Calculated properties

The reaction GeH3(g) + H* → GeH4(g) (abstraction by a radical) at a surface Si atom on H-covered Si(001)-2×1 (2.36 nm² cell) was studied in transition-state theory on HSE06-D3(BJ)//r²SCAN+rVV10 with a ωB97M-V cluster correction (remark: r2SCAN+rVV10 missed its lab check on barriers; a barrierless path may exist), where its log10 of the barrier-crossing rate in s⁻¹ per vacant site from the gas phase at 400 °C and 1 Torr equals 3.9, its log10 of the barrier-crossing rate in s⁻¹ per vacant site from the gas phase at 600 °C and 1 Torr equals 3.9, its log10 of the barrier-crossing rate in s⁻¹ per vacant site from the gas phase at 800 °C and 1 Torr equals 3.9, its log10 of the barrier-crossing rate in s⁻¹ per vacant site from the gas phase at 1000 °C and 1 Torr equals 4.0, its log10 surface reaction rate constant (s⁻¹, from the adsorbed state, 400 °C) equals 11.3 and its log10 surface reaction rate constant (s⁻¹, from the adsorbed state, 600 °C) equals 11.7.
The etch step (*O)3Si(OH) + HCl(g) → (*O)3SiCl + H2O(g) (HCl replacing OH) on amorphous SiO₂ surface with an OH density of 4.1 nm⁻² (Si site with initial Si–O bond lengths of 1.60, 1.63, 1.64 and 1.64 Å, cell area 1.45 nm²) was studied in transition-state theory on RPBE//r²SCAN+rVV10 (remark: r2SCAN+rVV10 missed its lab check on barriers; one patch of a glass that a learned potential made; one site of one small amorphous model; the surface is metastable, as it has a lower form), where its log10 r (r in s⁻¹ per free site) from the gas phase at 1 Torr, 25 °C equals -18.7, its log10 r (r in s⁻¹ per free site) from the gas phase at 1 Torr, 250 °C equals -9.7 and its log10 r (r in s⁻¹ per free site) from the gas phase at 1 Torr, 600 °C equals -4.9.